Simulation summary

formula  case  theory  remark  charge-state -2 formation energy (EF at the VB maximum) [eV]
zinc-blende silicon carbide  Mg atom occupying a Si lattice site (MgSi), best-case growth conditions for incorporation, μ_Mg = -0.01 eV and μ_Si = -0.59 eV with the elemental standard states as zero  r2SCAN with HSE06 band edges  not checked against measurements  6.53